Within r²SCAN, alpha-rhombohedral boron is found to have a density of 2.48 g/cm³, an energy above competing phases of 0 meV/atom and a cohesive energy of 6.19 eV/atom. As measured, B (phase not stated) has a cohesive energy of 565 kJ/mol (sublimation enthalpy). As measured, B (α-rhombohedral, R-3m) has a density of 2.46 g/cm³ (293 K).
Ta₃MnFe₈ (#156) was studied in r²SCAN, where its density equals 10.92 g/cm³, its energy above competing phases equals 14 meV/atom, its cohesive energy equals 5.46 eV/atom and its states at Fermi level equals 0.59 per eV per atom.
Within r²SCAN, cubic barium fluoride (no spin) is found to have a density of 4.90 g/cm³ and a cohesive energy of 5.43 eV/atom. When BaF2 (Fm-3m) is measured, the density is 4.9 g/cm³ and the cohesive energy is 5.31 eV per atom (heats of formation).
Within r²SCAN+rVV10, PrAsO₃ (#14) is found to have a density of 6.21 g/cm³ and an energy above competing phases of 55 meV/atom.
Within r²SCAN, HfZr₂Ni (#63) is found to have a density of 8.89 g/cm³, an energy above competing phases of 25 meV/atom, a cohesive energy of 5.84 eV/atom and a states at Fermi level of 1.09 per eV per atom.
Ca₂PtN₂ (#71) was studied in r²SCAN, where its density equals 6.73 g/cm³, its energy above competing phases equals 150 meV/atom and its cohesive energy equals 4.59 eV/atom.
AgGa₂ (#123) was studied in r²SCAN+rVV10, where its density equals 7.76 g/cm³, its energy above competing phases equals 53 meV/atom, its cohesive energy equals 3.04 eV/atom and its states at Fermi level equals 0.30 per eV per atom.
Within r²SCAN, Co₃NiSi₈ (#221) is found to have a density of 5.08 g/cm³, an energy above competing phases of -9 meV/atom, a cohesive energy of 5.09 eV/atom and a states at Fermi level of 0.26 per eV per atom.
ScZr₃ (#221) was studied in r²SCAN+rVV10, where its density equals 5.71 g/cm³, its energy above competing phases equals 81 meV/atom, its cohesive energy equals 5.47 eV/atom and its states at Fermi level equals 1.48 per eV per atom.
Hg₂CdTe₂Se (#156) was studied in r²SCAN, where its density equals 7.06 g/cm³, its energy above competing phases equals 32 meV/atom and its cohesive energy equals 1.87 eV/atom.
Within r²SCAN, Pa₁₅VN₁₆ (#229) (no spin) is found to have a density of 13.17 g/cm³, a cohesive energy of 7.18 eV/atom and a states at Fermi level of 0.434 per eV per atom.
Within r²SCAN, La₂Pd₄Al₃ (#64) is found to have a density of 7.50 g/cm³, an energy above competing phases of 30 meV/atom, a cohesive energy of 4.76 eV/atom and a states at Fermi level of 0.63 per eV per atom.
SbN (Cmc21) (no spin) was studied in r²SCAN+rVV10, where its density equals 6.13 g/cm³ and its cohesive energy equals 3.49 eV/atom.
Zr₅Sn₃O (#193) was studied in GGA-PBEsol, where its density equals 7.95 g/cm³, its energy above competing phases equals -3 meV/atom and its states at Fermi level equals 0.52 per eV per atom.
Within r²SCAN, Sr₂ErTaO₆ (#14) is found to have a density of 7.40 g/cm³ and an energy above competing phases of -52 meV/atom.
Within r²SCAN+rVV10, KLaSiSe4 (P21) is found to have a density of 4.31 g/cm³, an energy above competing phases of -43 meV/atom and a cohesive energy of 4.47 eV/atom.
Within HSE, La₈InGa₇O₂₄ (#2) is found to have a density of 7.20 g/cm³ and an energy above competing phases of 36 meV/atom.
Within r²SCAN+rVV10, Ca₁₆LuBi₃₁O₆₄ (#8) is found to have a density of 7.32 g/cm³ and a cohesive energy of 4.64 eV/atom.
Zr2PdSb3 (P-4m2) was studied in r²SCAN, where its density equals 8.02 g/cm³, its energy above competing phases equals 88 meV/atom, its cohesive energy equals 4.51 eV/atom and its states at Fermi level equals 0.46 per eV per atom.
Na₂PdSe₂ (#36) was studied in r²SCAN, where its density equals 4.58 g/cm³, its energy above competing phases equals -38 meV/atom and its cohesive energy equals 3.21 eV/atom.
La₂FeGaO₆ (#14) was studied in r²SCAN+U, where its density equals 6.89 g/cm³ and its energy above competing phases equals 4 meV/atom.
Within r²SCANh, TlGa₂₈Al₃O₄₈ (#1) is found to have a density of 5.98 g/cm³ and an energy above competing phases of 13 meV/atom.
RuCu₄₈Sn₁₅ (#42) was studied in r²SCAN, where its density equals 9.19 g/cm³, its energy above competing phases equals 60 meV/atom, its cohesive energy equals 3.73 eV/atom and its states at Fermi level equals 0.31 per eV per atom.
Within r²SCAN+rVV10, BaGa₂GeSe₆ (BGGSe) (#1) is found to have a density of 5.15 g/cm³, an energy above competing phases of -6 meV/atom and a cohesive energy of 3.84 eV/atom. As measured, BaGa2GeSe6 (trigonal, R3) has a density of 5.201 g/cm³ (X-ray density).
KDyO₂ (#166) was studied in r²SCAN, where its density equals 6.07 g/cm³ and its energy above competing phases equals -154 meV/atom. In the lab, it shows a density of 6.01 g/cm³ (α-NaFeO2 type, X-ray density).
Within r²SCAN, GeSb4Se4 (P-3m1) is found to have a density of 5.62 g/cm³, an energy above competing phases of 46 meV/atom, a cohesive energy of 2.86 eV/atom and a states at Fermi level of 0.01 per eV per atom.
Within GGA-PBEsol, LuFe₆Sn₆ (#191) is found to have a density of 9.50 g/cm³, an energy above competing phases of 16 meV/atom and a states at Fermi level of 0.55 per eV per atom.
Sc₂Cu₅Ga₃ (#36) was studied in r²SCAN, where its density equals 7.03 g/cm³, its energy above competing phases equals 46 meV/atom, its cohesive energy equals 3.94 eV/atom and its states at Fermi level equals 0.26 per eV per atom.
Within GGA-PBEsol, HfPtZn (#63) is found to have a density of 14.51 g/cm³, an energy above competing phases of -48 meV/atom and a states at Fermi level of 0.45 per eV per atom.
Within r²SCAN, Ba5CaTa36O96 (C2) is found to have a density of 8.09 g/cm³, an energy above competing phases of 11 meV/atom and a cohesive energy of 7.30 eV/atom.
Within optB86b-vdW, ScSbSe3 (R3m) is found to have a density of 5.28 g/cm³ and an energy above competing phases of 28 meV/atom.
Within r²SCAN, SmCuS₂ (#14) is found to have a density of 5.97 g/cm³ and an energy above competing phases of -31 meV/atom.